Simulation summary

| compound | symmetry | system | functional | mean distance to the nearest neighbour [Å] | distance between the film's outermost nuclei [Å] | shortest distance between two atoms [Å] |
|---|---|---|---|---|---|---|
| Pd2Y7Se2 | No. 44 | (010)-oriented surface, 22.7 Å thick | DFT (r2SCAN) | 2.886 | 21.38 | 2.718 |